Formula  System  Theory  Remark  Result
amorphous InGaZnO_x (In/Ga/Zn molar ratio 5/1/6)  In atom (bonded to 5 O; 2.74 Å from the defect) at an O vacancy holding two H (charge 0; as one H on metal and a hydroxyl; the missing O was bonded to 2 In and 1 Ga; nearest metals Ga at 1.9 Å, In at 2.3 Å, In at 2.5 Å, Zn at 3.2 Å and Zn at 3.8 Å)  LAK on r2SCAN geometries  such values missed their lab check, which had only other elements; a learned potential made the glass; it may ionize in a larger cell  quadrupole coupling constant C_Q of ¹¹⁵In 185 MHz
amorphous In-Ga-Zn oxide (In:Ga:Zn = 4:1:1)  In atom (bonded to 6 O at 2.07 to 2.51 Å), defect-free, quenched sample 7  HSE06 on r2SCAN geometries  such values missed their lab check, which had only other elements; a learned potential made the glass; the sign means little, as η is near 1  quadrupole coupling constant C_Q of ¹¹⁵In 98 MHz
non-crystalline In-Ga oxide of metal composition In:Ga = 3:1  In atom (bonded to 6 O at 2.11 to 2.28 Å), non-defective cell, melt-quench realization 5  HSE06 on r2SCAN geometries  such values missed their lab check, which had only other elements; a learned potential made the glass; the sign means little, as η is near 1  quadrupole coupling constant C_Q of ¹¹⁵In -189 MHz
amorphous In-Ga-Zn oxide (In:Ga:Zn = 1:2:1)  In atom (bonded to 5 O; 3.28 Å from the defect) at an O vacancy (charge 0; the missing O was bonded to 1 In and 2 Ga; nearest metals Ga at 1.4 Å, Ga at 1.5 Å, In at 3.3 Å, In at 3.4 Å and Ga at 3.5 Å)  r²SCAN  such values missed their lab check, which had only other elements; a learned potential made the glass; includes a lasting rearrangement of the glass  quadrupole coupling constant C_Q of ¹¹⁵In 243 MHz; η (EFG) 0.74
amorphous In-Ga-Zn oxide (In:Ga:Zn = 2:3:1)  In atom (bonded to 5 O and 1 H; to 6 O without the defect; 2.23 Å from the defect) at an O vacancy holding one H (charge +1; as H on metal; the missing O was bonded to 2 In, 1 Ga and 1 Zn; nearest metals Ga at 2.1 Å, In at 2.2 Å, Zn at 2.3 Å, In at 2.9 Å and Ga at 3.5 Å)  LAK on r2SCAN geometries  such values missed their lab check, which had only other elements; a learned potential made the glass; the sign means little, as η is near 1  quadrupole coupling constant C_Q of ¹¹⁵In -220 MHz
non-crystalline In-Ga oxide of metal composition In:Ga = 1:1  In atom (bonded to 5 O; 3.60 Å from the defect) at interstitial H (charge -1; as H on metal; nearest metals In at 1.8 Å, In at 2.1 Å, Ga at 2.7 Å, In at 3.2 Å and Ga at 3.4 Å)  r²SCAN  such values missed their lab check, which had only other elements; a learned potential made the glass; usually not the lowest form at this charge; includes a lasting rearrangement of the glass  quadrupole coupling constant C_Q of ¹¹⁵In 196 MHz; η (EFG) 0.27
amorphous InGaZnO_x (In/Ga/Zn molar ratio 2/1/3)  In atom (neighbours O at 2.10, 2.11, 2.15, 2.29 and 2.42 Å; H at 1.90 Å; nearest metal In at 3.15 Å; 1.9 Å from the defect) at an O vacancy holding two H (charge 0; as two H on metals; the missing O was bonded to 2 In and 2 Zn; nearest metals In at 2.2 Å, In at 2.2 Å, Zn at 2.4 Å, Zn at 3.1 Å and Zn at 3.1 Å)  HSE06 on r2SCAN geometries  such values missed their lab check, which had only other elements; a learned potential made the glass; the sign means little, as η is near 1  quadrupole coupling constant C_Q of ¹¹⁵In 141 MHz; η (EFG) 0.99
non-crystalline In-Zn oxide of metal composition In:Zn = 1:2  In atom (bonded to 6 O; 2.70 Å from the defect) at interstitial H (charge -1; as a hydroxyl; nearest metals Zn at 2.5 Å, Zn at 2.5 Å, In at 2.7 Å, In at 2.9 Å and Zn at 3.0 Å)  LAK on r2SCAN geometries  such values missed their lab check, which had only other elements; a learned potential made the glass; it may ionize in a larger cell; metals trap two of the electrons, and in HSE06 such forms are almost never as stable as charge +1; includes a lasting rearrangement of the glass  quadrupole coupling constant C_Q of ¹¹⁵In 286 MHz
amorphous In-Ga-Zn oxide (In:Ga:Zn = 3:2:1)  In atom (bonded to 5 O at 2.08 to 2.31 Å), defect-free, quenched sample 7  HSE06 on r2SCAN geometries  such values missed their lab check, which had only other elements; a learned potential made the glass; the sign means little, as η is near 1  quadrupole coupling constant C_Q of ¹¹⁵In 267 MHz
non-crystalline In-Zn oxide of metal composition In:Zn = 5:1  In atom (bonded to 6 O at 2.08 to 2.58 Å), non-defective cell, melt-quench realization 7  HSE06 on r2SCAN geometries  such values missed their lab check, which had only other elements; a learned potential made the glass  quadrupole coupling constant C_Q of ¹¹⁵In -266 MHz
amorphous In-Ga-Zn oxide (In:Ga:Zn = 3:1:1)  In atom (bonded to 5 O; 2.83 Å from the defect) at interstitial H (charge +1; as a hydroxyl; nearest metals In at 2.6 Å, In at 2.6 Å, In at 2.6 Å, Ga at 2.7 Å and In at 2.8 Å)  r²SCAN  such values missed their lab check, which had only other elements; a learned potential made the glass; includes a lasting rearrangement of the glass  quadrupole coupling constant C_Q of ¹¹⁵In -250 MHz; η (EFG) 0.74
amorphous InGaZnO_x (In/Ga/Zn molar ratio 5/1/3)  In atom (bonded to 5 O; 2.61 Å from the defect) at an O vacancy holding one H (charge +1; as H on metal; the missing O was bonded to 2 In and 2 Zn; nearest metals In at 1.9 Å, Zn at 2.0 Å, Zn at 2.4 Å, In at 2.6 Å and Ga at 3.5 Å)  LAK on r2SCAN geometries  such values missed their lab check, which had only other elements; a learned potential made the glass; the sign means little, as η is near 1  quadrupole coupling constant C_Q of ¹¹⁵In 243 MHz